Calculated properties

r2SCAN+rVV10 gives a TiSi2(001) (Cmcm)/hexagonal CaTa4O11(11-22) junction (remark: this method failed a lab check: work of separation) a work of separation of 1.29 J/m².
r2SCAN+rVV10 predicts that a rhombohedral NaInSe2(10-14)/tetragonal AlGaAs2(100) [zincblende (110)] junction, lattice match 4 has a work of separation of 0.690 J/m², a shortest distance across of 2.54 Å and an interface dipole of -1.37 eV.
r2SCAN+rVV10 gives Cr(110) on rock salt-type ZrC(001) a work of separation of 2.96 J/m², a work of adhesion (at most twice the metal's surface energy) of 2.96 J/m², a contact angle of 93.2 degrees and a spacing of 1.65 Å.
r2SCAN+rVV10 gives Fm-3m RbCl(110) on Pnma LaGaO3(100) a work of separation of 0.478 J/m², a shortest distance across of 2.63 Å and an interface dipole of -1.54 eV.
r2SCAN+rVV10 gives an orthorhombic ZrGe(010)/hexagonal Ru(0001) junction, lattice match 2 a work of separation of 3.86 J/m², a shortest distance across of 2.41 Å and a contact potential of -1.56 eV.
r2SCAN+rVV10 gives Fm-3m BaF2(111) on R-3m YOF(0001) a work of separation of 0.528 J/m², a shortest distance across of 2.22 Å and an interface dipole of -0.637 eV.
r2SCAN+rVV10 gives an orthorhombic GeS(100)/orthorhombic BaZnF4(010) junction, lattice match 2 a work of separation of 0.364 J/m², a shortest distance across of 2.66 Å and an interface dipole of 0.207 eV.
r2SCAN+rVV10 gives a hexagonal ThNi2(10-10)/orthorhombic Li2PdO2(001) junction (remark: this method failed a lab check: work of separation) a work of separation of 2.18 J/m².
r2SCAN+rVV10 predicts that an orthorhombic Ca2Sn(100)/rhombohedral Al2O3(01-12) junction has a work of separation of 1.20 J/m², a shortest distance across of 2.21 Å and an interface dipole of -0.630 eV.
r2SCAN+rVV10 predicts that a tetragonal Si3Ge(112) [diamond structure (110)]/cubic SrTiO3(110) junction has a work of separation of 1.80 J/m², a shortest distance across of 1.71 Å and an interface dipole of 1.29 eV.
r2SCAN+rVV10 gives an orthorhombic Pd3S(110)/hexagonal Zr5Si3(10-10) junction a work of separation of 4.63 J/m², a shortest distance across of 2.28 Å and a contact potential of 1.38 eV.
r2SCAN+rVV10 predicts that a hexagonal C(0001)/orthorhombic PdF4(110) junction (remark: this method failed a lab check: work of separation) has a work of separation of 0.558 J/m².